With r²SCAN+rVV10, we obtain for AuRhTe4 in C2/m a width of hyperbolic range of 0.00 eV and a mean interband ε2 from 800 to 2500 nm of 44.
With r2SCAN, we obtain for Ag₂Pd₂RhO₆ in #12 a net magnetic moment of 0.00 μB per atom.